[PBEsol on HSE06 geometries] bixbyite In2O3 (Ia-3), C on O's site next to Sn on In's site, charge 0, spin 1/2, on the In site with 6 O at a mean 2.18 Å, about C1 symmetry, nucleus: Sn with 5 O at 2.09 to 2.16 Å and 1 C at 2.12 Å, part of the defect, 2.12 Å from the atom with the most spin (remark: the isotropic part lacks core polarization): isotropic component of the tin-119 hyperfine tensor = 493 MHz, ¹¹⁹Sn dipolar hyperfine coupling T (A∥ = a_iso + 2T) = 4.91 MHz